Task: estimate the HSE06 hybrid DFT result for CuFeBr$_2$I$_2$ in P1, #1 ((010) biaxial strain, ε = -2%).
Answer: direction-averaged hole mass m$_h$ (harmonic mean) 1.907 m_0, highest spin moment of any atom 3.926 Bohr magnetons, energy relative to the unstrained structure 1.435 meV atom⁻¹ and average in-plane stress (tensile positive) -0.324 GPa

Q: What does r2SCAN meta-GGA give for Na$_4$UO$_5$ in I4/m, #87?
A: The ΔE$_f$ is -2.5 eV per atom.
Experimentally, it has a formation enthalpy of -2457 kJ/mol (298.15 K, solution calorimetry).

Task: estimate the r2SCAN meta-GGA result for ordered Hf$_{0.5}$Zr$_{0.5}$S$_{1.75}$Se$_{0.25}$ in P3m1, #156 (+1% uniaxial deformation along [0001]).
Answer: theoretical E$_g$ (direct) 1.341 eV

Task: estimate the HSE06+D3(BJ) result for CCl$_2$OS in P2$_1$/c, #14.
Answer: bulk elastic modulus 7 GPa

Q: What does AM05 give for Cs$_2$CdTiO$_4$ in I$\bar{4}$, #82 (remark: doubtful)?
A: The direction-averaged hole mass m$_h$ (harmonic mean) is 2.628 m_0.

Task: estimate the r2SCAN meta-GGA result for Mn$_2$PtIn$_3$ in P4/mmm, #123 (with the lattice vectors of Mn$_2$NiIn$_3$).
Answer: magnetic moment per atom 1.2 Bohr magnetons per atom

Q: What does HSE06 hybrid DFT give for Hf3Ge2SiN8 in R3m?
A: The theoretical E$_g$ (direct) is 0.892 eV.

Task: estimate the DFT (PBEsol) result for CoRuAg$_{16}$ in C2/m, #12 (remark: doubtful).
Answer: ΔE$_f$ 0.2 eV per atom

Q: What does r2SCAN meta-GGA give for Ag3AlGa2S6 in P31c (+0.8% uniaxial strain along [11-20])?
A: The electron effective mass is 0.38 m_0.

Q: What does r2SCAN meta-GGA give for Sr$_2$Cu$_2$HgO$_2$Se$_2$ in I4/mmm, #139?
A: The ΔE$_f$ is -1.3 eV per atom.

Q: What does B1WC give for BeCu2ZrS4 in P1?
A: The theoretical band-gap energy is 1.8 eV.

Task: estimate the SCAN+rVV10 result for cubic CaNbO$_3$.
Answer: atomic volume 13 Å^3/atom

Task: estimate the r2SCAN meta-GGA result for Al$_7$PAs$_2$Sb$_4$ in R3m, #160 (P = 4 GPa).
Answer: electron effective mass 0.35 m_0

Q: What does HSE06 hybrid DFT give for W$_2$AlC in P6$_3$/mmc, #194?
A: The N(E) within ~0.2 eV of E$_F$ is 0.408 states/eV per atom.

Q: What does BEEF-vdW give for Ba$_2$LiAg$_3$Sn$_4$ in P$\bar{4}$m2, #115?
A: The N(E) within ~0.2 eV of E$_F$ is 0.598 states/eV per atom.

Task: estimate the DFT-LDA result for ordered Ge$_{1.5}$Si$_{1.5}$N$_4$ in R3, #146 (+1.5% uniaxial deformation along [0001]).
Answer: electron effective mass 0.42 m_0